Simulation summary

Crystal & Symmetry & System & Theory & Remark & Result \\
\hline
FeTlS$_{2}$(100) surface & C2/m & 10.1 Å film & mBEEF & not the ground state; doubtful & calculated E$_{g}$ 0.0 eV \\
Pd$_{7}$Pt$_{2}$(11$\bar{2}$0) surface & P$\bar{3}$1m & 9.5 Å film & HSE06 & doubtful: it includes the strain energy of another functional's geometry & surface energy γ 1.6 J m-2 \\